Computed values

According to PBEsol + Boltzmann transport with a constant mean free path, NbNiAs [Pnma] (DFT-r2SCAN optimised structure, b0 < a0 < c0) (remark: the same calculation in r2SCAN missed its lab check) has a normal Hall coefficient at 295 K (low field along a, negative for n-type conduction) of 23.1 ×10⁻¹⁰ m³/C, an initial slope dρ_H/dB of the ordinary Hall resistivity for B ∥ b at 295 K (negative if electron-like) of 28.5 ×10⁻¹⁰ m³/C, a low-field ordinary Hall coeff. (295 K, B ∥ c, n-type negative) of -12.1 ×10⁻¹⁰ m³/C and a directionally averaged low-field Hall coefficient R0 at T = 295 K of 13.2 ×10⁻¹⁰ m³/C.
According to r2SCAN with spin–orbit coupling + Boltzmann transport with a constant mean free path, YAu₂Si₂ [I4/mmm] (crystal structure from r2SCAN) (remark: the same calculation in r2SCAN missed its lab check) has a normal Hall coefficient at 295 K (low field along a, negative for n-type conduction) of 4.29 ×10⁻¹⁰ m³/C, a low-field ordinary Hall coeff. (295 K, B ∥ c, n-type negative) of 2.67 ×10⁻¹⁰ m³/C and a directionally averaged low-field Hall coefficient R0 at T = 295 K of 3.75 ×10⁻¹⁰ m³/C.
According to LAK + Boltzmann transport with a constant relaxation time, SrPd₂Ge₂ [I4/mmm] (crystal structure from r2SCAN) (remark: the same calculation in r2SCAN missed its lab check on Hall coefficients for a constant mean free path) has a normal Hall coefficient at 295 K (low field along a, negative for n-type conduction) of 1.76 ×10⁻¹⁰ m³/C, a low-field ordinary Hall coeff. (295 K, B ∥ c, n-type negative) of -0.056 ×10⁻¹⁰ m³/C and a directionally averaged low-field Hall coefficient R0 at T = 295 K of 1.16 ×10⁻¹⁰ m³/C.
According to HSE06 + Boltzmann transport with a constant relaxation time, Sr₂Nb₅O₉ [P4/mmm] (crystal structure from r2SCAN) (remark: the same calculation in r2SCAN missed its lab check on Hall coefficients for a constant mean free path; so anisotropic that a polycrystal's value can lie far from the mean) has a normal Hall coefficient at 295 K (low field along a, negative for n-type conduction) of -7.30 ×10⁻¹⁰ m³/C, a low-field ordinary Hall coeff. (295 K, B ∥ c, n-type negative) of -2.71 ×10⁻¹⁰ m³/C and a directionally averaged low-field Hall coefficient R0 at T = 295 K of -5.77 ×10⁻¹⁰ m³/C.
At the r2SCAN + Boltzmann transport with a constant mean free path level, CaAg [Cmcm] (at the r2SCAN equilibrium geometry, lattice constants ordered a < c < b) (remark: this method missed its lab check; a component's sign depends on the scattering that is assumed) shows a normal Hall coefficient at 295 K (low field along a, negative for n-type conduction) of 0.172 ×10⁻¹⁰ m³/C, an initial slope dρ_H/dB of the ordinary Hall resistivity for B ∥ b at 295 K (negative if electron-like) of -0.330 ×10⁻¹⁰ m³/C, a low-field ordinary Hall coeff. (295 K, B ∥ c, n-type negative) of -1.53 ×10⁻¹⁰ m³/C and a directionally averaged low-field Hall coefficient R0 at T = 295 K of -0.564 ×10⁻¹⁰ m³/C.
At the LAK + Boltzmann transport with a constant mean free path level, BaIrP [P2₁3] (crystal structure from r2SCAN) (remark: the same calculation in r2SCAN missed its lab check) shows a low-field ordinary Hall constant at 295 K (positive if hole-like) of 9.59 ×10⁻¹⁰ m³/C.
According to r2SCAN with spin–orbit coupling + Boltzmann transport with a constant mean free path, TaMo₂B₂ [P4/mbm] (crystal structure from r2SCAN) (remark: the same calculation in r2SCAN missed its lab check) has a normal Hall coefficient at 295 K (low field along a, negative for n-type conduction) of -2.51 ×10⁻¹⁰ m³/C, a low-field ordinary Hall coeff. (295 K, B ∥ c, n-type negative) of -1.81 ×10⁻¹⁰ m³/C and a directionally averaged low-field Hall coefficient R0 at T = 295 K of -2.28 ×10⁻¹⁰ m³/C.
At the HSE06 + Boltzmann transport with a constant relaxation time level, RhIn₃ [P4₂/mnm] (crystal structure from r2SCAN) (remark: the same calculation in r2SCAN missed its lab check on Hall coefficients for a constant mean free path; a component's sign depends on the scattering that is assumed) shows a normal Hall coefficient at 295 K (low field along a, negative for n-type conduction) of -3.10 ×10⁻¹⁰ m³/C, a low-field ordinary Hall coeff. (295 K, B ∥ c, n-type negative) of -19.1 ×10⁻¹⁰ m³/C and a directionally averaged low-field Hall coefficient R0 at T = 295 K of -8.44 ×10⁻¹⁰ m³/C.
According to r2SCAN + Boltzmann transport with a constant mean free path, CsTe₂O₆ [Fd3̄m] (crystal structure from r2SCAN) (remark: this method missed its lab check; its Fermi surface is small, so slight doping could change this greatly; the mean Hall coefficient's sign depends on the scattering that is assumed; the bands' parts of the mean Hall coefficient nearly cancel, so unequal scattering could change even its sign) has a low-field ordinary Hall constant at 295 K (positive if hole-like) of 46.7 ×10⁻¹⁰ m³/C.
At the r2SCAN + Boltzmann transport with a constant mean free path level, shandite-type Ni₃In₂S₂ (crystal structure from r2SCAN) (remark: this method missed its lab check; the bands' parts of the mean Hall coefficient nearly cancel, so unequal scattering could change even its sign; so anisotropic that a polycrystal's value can lie far from the mean) shows a normal Hall coefficient at 295 K (low field along a, negative for n-type conduction) of -1.92 ×10⁻¹⁰ m³/C, a low-field ordinary Hall coeff. (295 K, B ∥ c, n-type negative) of 3.01 ×10⁻¹⁰ m³/C and a directionally averaged low-field Hall coefficient R0 at T = 295 K of -0.275 ×10⁻¹⁰ m³/C.
At the HSE06 + Boltzmann transport with a constant mean free path level, LiLaSn₂ [Cmcm] (r2SCAN-relaxed structure, c < a < b) (remark: the same calculation in r2SCAN missed its lab check; so anisotropic that a polycrystal's value can lie far from the mean) shows a normal Hall coefficient at 295 K (low field along a, negative for n-type conduction) of -28.9 ×10⁻¹⁰ m³/C, an initial slope dρ_H/dB of the ordinary Hall resistivity for B ∥ b at 295 K (negative if electron-like) of 2.21 ×10⁻¹⁰ m³/C, a low-field ordinary Hall coeff. (295 K, B ∥ c, n-type negative) of -20.1 ×10⁻¹⁰ m³/C and a directionally averaged low-field Hall coefficient R0 at T = 295 K of -15.6 ×10⁻¹⁰ m³/C.
At the PBEsol + Boltzmann transport with a constant relaxation time level, Ni₂CuSb [Fm3̄m] (crystal structure from r2SCAN) (remark: the same calculation in r2SCAN missed its lab check on Hall coefficients for a constant mean free path; the lattice has imaginary phonons at 295 K in one or more functionals) shows a low-field ordinary Hall constant at 295 K (positive if hole-like) of 0.309 ×10⁻¹⁰ m³/C.
According to LAK + Boltzmann transport with a constant relaxation time, Zr₃Cu₄Si₆ [I4/mmm] (crystal structure from r2SCAN) (remark: the same calculation in r2SCAN missed its lab check on Hall coefficients for a constant mean free path; so anisotropic that a polycrystal's value can lie far from the mean) has a normal Hall coefficient at 295 K (low field along a, negative for n-type conduction) of 8.59 ×10⁻¹⁰ m³/C, a low-field ordinary Hall coeff. (295 K, B ∥ c, n-type negative) of 2.01 ×10⁻¹⁰ m³/C and a directionally averaged low-field Hall coefficient R0 at T = 295 K of 6.39 ×10⁻¹⁰ m³/C.
At the r2SCAN + Boltzmann transport with a constant mean free path level, ScIrGe [Pnma] (r2SCAN structure, axes b < a < c) (remark: this method missed its lab check; the mean Hall coefficient's sign depends on the scattering that is assumed; the bands' parts of the mean Hall coefficient nearly cancel, so unequal scattering could change even its sign) shows a normal Hall coefficient at 295 K (low field along a, negative for n-type conduction) of 15.1 ×10⁻¹⁰ m³/C, an initial slope dρ_H/dB of the ordinary Hall resistivity for B ∥ b at 295 K (negative if electron-like) of 1.32 ×10⁻¹⁰ m³/C, a low-field ordinary Hall coeff. (295 K, B ∥ c, n-type negative) of -24.6 ×10⁻¹⁰ m³/C and a directionally averaged low-field Hall coefficient R0 at T = 295 K of -2.75 ×10⁻¹⁰ m³/C.
At the r2SCAN with spin–orbit coupling + Boltzmann transport with a constant mean free path level, L12 Pt₃Sn [Pm3̄m] (crystal structure from r2SCAN) (remark: the same calculation in r2SCAN missed its lab check; the lattice has imaginary phonons at 295 K in one or more functionals; the mean Hall coefficient's sign depends on the scattering that is assumed) shows a low-field ordinary Hall constant at 295 K (positive if hole-like) of 14.3 ×10⁻¹⁰ m³/C.
At the r2SCAN with spin–orbit coupling + Boltzmann transport with a constant relaxation time level, C14 HfAl2 [P63/mmc] (r2SCAN structure) (remark: the same calculation in r2SCAN missed its lab check on Hall coefficients for a constant mean free path; a component's sign depends on the scattering that is assumed) shows a normal Hall coefficient at 295 K (low field along a, negative for n-type conduction) of 24.1 ×10⁻¹⁰ m³/C, a low-field ordinary Hall coeff. (295 K, B ∥ c, n-type negative) of 2.14 ×10⁻¹⁰ m³/C and a directionally averaged low-field Hall coefficient R0 at T = 295 K of 16.8 ×10⁻¹⁰ m³/C.